Simulation summary

regular Si atom (as a self-trapping site) near the interface of SiO2 on Si(001) (model 2), a-SiO2 side, 2.2 Å from interface 2, site with 4 O nearest neighbors by hybrid DFT (HSE06) (remark: one site in one model; shallow levels aren't counted) → stable charge across the gap of Si 0.00 e